Simulation summary

Calculations on MoTiC2(10-10) (R-3m, rhombohedral) (5.3 Å film) with PW91 yield a density of states within about 0.2 eV of the Fermi level of 0.544 states/eV per atom.
Calculations on GaCuCoAs (Pmn21, orthorhombic) with RPBE yield a density of states within about 0.2 eV of the Fermi level of 0.405 states/eV per atom.
With GGA-PBEsol, we obtain for Ti2CO(10-10) (R-3m, rhombohedral) (5.2 Å film) a density of states within about 0.2 eV of the Fermi level of 0.610 states/eV per atom.
Calculations on Hf2Zr2CN3 (R3m) with GGA-PBEsol yield a density of states within about 0.2 eV of the Fermi level of 0.286 states/eV per atom.
With GGA-PBE, we obtain for ordered Si1.5Ge0.5C(100) (I-4m2, tetragonal) (4.9 Å film) a density of states within about 0.2 eV of the Fermi level of 0.339 states/eV per atom.
Calculations on a two-dimensional crystal of 1T-chromium ditelluride (4 layers) with LDA yield a density of states within about 0.2 eV of the Fermi level of 0.597 states/eV per atom, a spin polarisation near the Fermi level of 57.90 % and a largest spin moment on one atom of 2.571 μB.
With LDA, we obtain for the (11-20) surface of ZrTiN2 (P-6m2) (6.1 Å film) a density of states within about 0.2 eV of the Fermi level of 0.540 states/eV per atom.
Calculations on a (10-10)-cut slab of CuSn (about 7 Å thick, with Al for the outermost Sn) with GGA-PBEsol (remark: doubtful) yield a density of states within about 0.2 eV of the Fermi level of 0.432 states/eV per atom.
With GGA-PBEsol, we obtain for AlB2-type molybdenum diboride(10-11) (6.1 Å film) a density of states within about 0.2 eV of the Fermi level of 0.369 states/eV per atom.
Calculations on Ru2TiTa(110) (P4/mmm, tetragonal) (8.8 Å film) with r²SCAN yield a density of states within about 0.2 eV of the Fermi level of 0.652 states/eV per atom.
With PBE+D3(BJ), we obtain for a sheet of WAsBr (Pm) (1 layer) (remark: doubtful) a density of states within about 0.2 eV of the Fermi level of 0.241 states/eV per atom.
With GGA-PBEsol, we obtain for ordered NbAs0.5P0.5 (Imm2, orthorhombic) (remark: doubtful) a density of states within about 0.2 eV of the Fermi level of 0.199 states/eV per atom.
With r²SCAN, we obtain for Cu2Ru4Ta3Ti3(10-10) (P-3m1, trigonal) (11.4 Å film) a density of states within about 0.2 eV of the Fermi level of 0.637 states/eV per atom.
Calculations on Mo2WC3(11-20) (P-6m2, hexagonal) (5.8 Å film) with LDA yield a density of states within about 0.2 eV of the Fermi level of 0.572 states/eV per atom.
Calculations on the (001) surface of rock-salt TiC (Fm-3m) (12.9 Å film) with GGA-PBE yield a density of states within about 0.2 eV of the Fermi level of 0.141 states/eV per atom.
Calculations on a (010)-cut slab of Cu2Ni (about 11 Å thick, with Ag for the outermost Cu) with WC yield a density of states within about 0.2 eV of the Fermi level of 0.744 states/eV per atom and a spin polarisation near the Fermi level of -25.20 %.
Calculations on the (100) surface of TaNb3V2C6 (C2/m) (4.6 Å film) with vdW-DF-C09 yield a density of states within about 0.2 eV of the Fermi level of 0.668 states/eV per atom.
With GGA-PBEsol, we obtain for a (111)-cut slab of nickel disilicide (about 12 Å thick) a density of states within about 0.2 eV of the Fermi level of 0.302 states/eV per atom.
Calculations on a (101)-cut slab of CuAl2 (about 8 Å thick, with Ru for the outermost Cu) with GGA-PBEsol (remark: doubtful) yield a density of states within about 0.2 eV of the Fermi level of 0.428 states/eV per atom.
With GGA-PBEsol, we obtain for Al5Cu4Fe(101) (P4/mmm, tetragonal) (5.7 Å film) (remark: doubtful) a density of states within about 0.2 eV of the Fermi level of 0.573 states/eV per atom.
With LDA, we obtain for a two-dimensional crystal of Sn3HfSe8 (P2/m, monoclinic) (1 layer) a density of states within about 0.2 eV of the Fermi level of 0.110 states/eV per atom.
Calculations on TiW2Ta2C5 (I4/mmm, tetragonal) with r²SCAN yield a density of states within about 0.2 eV of the Fermi level of 0.354 states/eV per atom.
Calculations on the (010) surface of Fe2Co (Fmmm) (9.9 Å film) with GGA-PBEsol (remark: doubtful) yield a density of states within about 0.2 eV of the Fermi level of 0.864 states/eV per atom.
With optB88-vdW, we obtain for NiTiGe2(100) (Pmn21, orthorhombic) (9.7 Å film) a density of states within about 0.2 eV of the Fermi level of 0.557 states/eV per atom.